Simulation summary

Within HSE06, AgInRuH6 (silver indium ruthenium hydride) (No. 149) is found to have an electron effective mass of 0.58 m_e.
Within M11-L, MgHgZn2Te4 (P-4m2) is found to have an electron effective mass of 0.19 m_e.
HgZn2Te3 (mercury zinc telluride) (No. 44) was studied in LDA, where its electron effective mass equals 0.05 m_e.
Within r²SCAN+D3(BJ)-ATM, Al1 As1 P1 Y1 (No. 160) is found to have an electron effective mass of 1.44 m_e.
Within r²SCAN+rVV10, ordered Mg0.5Cd0.5PbP2 (No. 82) is found to have an electron effective mass of 0.04 m_e.
Within mBJ, Ba2PbSnO6 (barium lead tin oxide) (No. 12) is found to have an electron effective mass of 0.28 m_e.
Within r2SCAN, SrPdH6 (strontium palladium hydride) (No. 166) is found to have an electron effective mass of 0.37 m_e.
Within TASK, Mg3CdS3Se (Cm) is found to have an electron effective mass of 0.31 m_e.
Al7 P1 Sb6 (No. 119) was studied in SOGGA11, where its electron effective mass equals 0.23 m_e.
Tl2Sn2S3 (thallium tin sulfide) (No. 12) was studied in r2SCAN (remark: doubtful), where its electron effective mass equals 0.24 m_e.
MgCd3SeTe3 (Cm) was studied in PBEsol, where its electron effective mass equals 0.08 m_e.
BaSrHf3S8 (Cm) was studied in GLLB-SC (remark: doubtful), where its electron effective mass equals 0.76 m_e.
Cl2 Mg3 Te2 (No. 199) was studied in PBEsol+D3, where its electron effective mass equals 0.66 m_e.
SrSnF6 (strontium tin fluoride) (No. 166) was studied in TASK, where its electron effective mass equals 0.79 m_e.
As2 Se5 Sn1 (No. 1) was studied in optB88-vdW, where its electron effective mass equals 0.53 m_e.
As2 Ba1 O8 Ti1 (No. 147) was studied in PBEsol (remark: doubtful), where its electron effective mass equals 2.13 m_e.